Calculations on the etch step *Rh + *Br → RhBr(g) (the Rh is an adatom, and takes Br from the terrace) on Rh(111) with 1.0 Br per nm² on its terrace (0.99 nm² cell) with transition-state theory on rev-vdW-DF2//r2SCAN+rVV10 (remark: not checked against measurements; its electronic state is in doubt; r2SCAN+rVV10's magnetism here may be an artefact; the products lie above the transition state) yield a log₁₀ k at 25 °C (k in s⁻¹, from the initial state) of 9.7, a log₁₀ k at 250 °C (k in s⁻¹, from the initial state) of 11.0 and a log₁₀ k at 600 °C (k in s⁻¹, from the initial state) of 11.6. With r2SCAN+rVV10, we obtain for the reaction RuO4 → RuO3* + O* at a full inhibitor layer of bis(dimethylamino)dimethylsilane (bound by SiMe2(NMe2)2 → SiC6H17N2* + ½ H2; 1.9 per nm²), less one molecule per cell, on bare Ru(0001) (1.57 nm² cell) (remark: not checked against measurements) an energy of the adsorbed products relative to the separated reactants of -5.88 eV. Calculations on Pca2₁ ZrO₂ with 9.38% Mn on cation sites, compensated by vacancies on 4.69% of O sites (stress-free, one quasi-random Zr29Mn3O61 cell, lowest unconstrained path found for polarization reversal in 32 formula units) with HSE06 on r2SCAN+rVV10 geometries (remark: a more distorted form of the stress-free polar phase is lower) yield a computed VBM–CBM gap (at the transition state) of 3.21 eV. Calculations on the reaction of [TaOF₃(OH)(H₂O)]⁻ with HF in water to give [TaF₄(OH)₂]⁻ and H₂O with DLPNO-CCSD(T)/CBS//B3LYP-D4 plus ωB97M-V/SMD solvation with no outer waters (remark: not checked against measurements, and ωB97M-V/SMD's mean absolute error on binding constants is 8.1 log units) yield a log_10 K (25 °C) of 6.2. With CCSD(T)//ωB97X-D3(BJ), we obtain for the gas-phase dissociative ionization e⁻ + GeH4 → GeH3⁺ + H + 2 e⁻ (remark: not checked against measurements) a 0 K thermochemical threshold energy of 11.58 eV. Calculations on copper (111) surface, bare before adsorption, with 6.1 × 10¹⁴ F atoms/cm² adsorbed (0.66 nm² cell) with r2SCAN+rVV10 (remark: from a provisional projection) yield an initial-state average ICOHP of the back bonds to Cu left unbroken, for surface Cu that gains 1 added F neighbours of -0.86 eV and an avg. ICOHP (Cu–Cu back bonds, intact), after modification, surface Cu bound to 1 added F of -0.80 eV. With harmonic transition-state theory on r2SCAN+rVV10//rev-vdW-DF2, we obtain for the reaction CH2CHCHC* → CHCHCHC* + H* on Si-terminated C54-TiSi2(111) (remark: the same calculation in rev-vdW-DF2 missed its lab check on barriers; the surface itself rearranges) a log10(k_1/s⁻¹), forward step, T = 200 °C of 5.6, a log10(k_1/s⁻¹), forward step, T = 300 °C of 7.0, a log10(k_1/s⁻¹), forward step, T = 400 °C of 8.0 and a log10 k_b (s⁻¹ per site, unit coverages) at 300 °C of 7.4. Calculations on the surface reaction CHNH₂_ads → CNH₂_ads + H_ads on HfN(100), Hf/N termination with rev-vdW-DF2 (remark: the program warned about an electronic state) yield a d_TS(C-H), breaking bond of 1.75 Å, a magnitude of the imaginary frequency at the transition state in the rigid-slab approximation of 814 1/cm, a q_ads(TS), net Bader charge of -0.63 e and a ZPVE correction to the forward barrier height of -0.14 eV. With RPBE//rev-vdW-DF2, we obtain for the dissociation of adsorbed SiH₃ into adsorbed SiH₂ and adsorbed H on the Ru/Si-terminated (110) surface of CsCl-type RuSi (remark: not checked against measurements) a surface reaction energy ΔE, each adsorbate in its own cell of 0.33 eV. With GGA-PBEsol, we obtain for Ru on Ga's site in zinc-blende GaAs (space group F-43m) (charge +1) (remark: from a small supercell, whose images affect the defect strongly) a Ru–As distance to the 4 nearest As neighbors of 2.36 Å and a Ru–As bond-stretching force constant (4 nearest As neighbours) of 9.5 eV/Å². With r2SCAN on r2SCAN+rVV10 geometries, we obtain for the reaction Si-O + H2 → Si-H + H-O of one molecule with one Si-O bond in porous organosilicate glass (SiCOH) with two methyl groups to three Si (modelled as Si27C18O45H54) (at one 1.63 Å bond picked as typical, with the attacked Si bonded to 3 O and 1 C, and the leaving O to 2 Si at an angle of 133° to the bond) (remark: not checked against measurements; the glass is a bond-switching model) an energy of the molecular precursor state relative to the gas-phase molecule plus the empty glass of 0.00 eV. Calculations on an H atom (of a hydroxyl; nearest O at 0.996 and 1.74 Å; its O has Zn at 2.12 Å (which has 4 O), Zn at 2.13 Å (4 O), In at 2.21 Å (6 O)) at interstitial H (charge +1; as a hydroxyl; nearest metals Zn at 2.5 Å, In at 2.6 Å, Zn at 2.6 Å, In at 2.8 Å and In at 3.0 Å) in InGaZnO₄ in a low-density amorphous state at 4.75 g/cm³ with LAK on r2SCAN geometries (remark: such values missed their lab check, which had only other elements; a learned potential made the glass) yield a ²H QCC (C_Q) of 0.202 MHz and a quadrupolar asymmetry of 0.06.